{"formula": "Pr₁₂Ni₆Ge", "sg": "Im3̄, no. 204", "case": "(111) surface plane, no spin", "xc": "r²SCAN", "specific surface energy [J/m²]": 0.93}